First-principles data

PET-OMat-S (machine-learned potential) run on Ta2Nb2Co4SiGe3 (I-42m) finished: volume = 15.4 Å³ per atom
HSE06 run on Pt₅In (P6̄2m, #189), (0001) biaxial strain, ε = +0.8% finished: volume = 15.9 Å³ per atom